Calculations on C10H10HgI2N4 (P-1) with r2SCAN+rVV10 yield a principal EFG component Vzz at the Hg site of -22.2 ×10²¹ V/m², a η of the EFG at Hg of 0.98, a Hg quadrupolar coupling constant CQ (absolute value) of 207 MHz and a position of the highest-frequency peak in the mercury NQR spectrum of 119 MHz.